Simulation summary

## Mo(110) with adsorbed CH₃CH(CH₃)OH
rev-vdW-DF2 results
remark: this method missed its lab check on binding energies
free energy of adsorption with harmonic vibrational contributions at 200 °C and 10 Pa: 0.24 eV
free energy of adsorption with harmonic vibrational contributions at 300 °C and 10 Pa: 0.49 eV
free energy of adsorption with harmonic vibrational contributions at 400 °C and 10 Pa: 0.74 eV

## BH₂OC(CF₃)(CHC(CF₃)(O)) on Ru(0001)
optB88-vdW//rev-vdW-DF2 results
remark: the same calculation in rev-vdW-DF2 missed its lab check on binding energies
free energy of adsorption with harmonic vibrational contributions at 200 °C and 10 Pa: -1.66 eV
free energy of adsorption with harmonic vibrational contributions at 300 °C and 10 Pa: -1.35 eV
free energy of adsorption with harmonic vibrational contributions at 400 °C and 10 Pa: -1.04 eV